[r²SCAN shifted to the HSE06 gap] Hg2Li3SbO6 in C2/m, no. 12: long-wavelength refractive index = 2.07, ε_∞ = 4.29, 589 nm refractive index = 2.16, long-wavelength Δn = 0.149, 589 nm birefringence = 0.187, energy at which direct absorption first reaches 1 per micrometre = 2.72 eV
[r²SCAN+rVV10] InZnLaSe3 in Pnma, no. 62: minimum zinc–selenium bond distance d_min = 2.43 Å, minimum lanthanum–selenium bond distance d_min = 3.01 Å, minimum indium–selenium bond distance d_min = 3.09 Å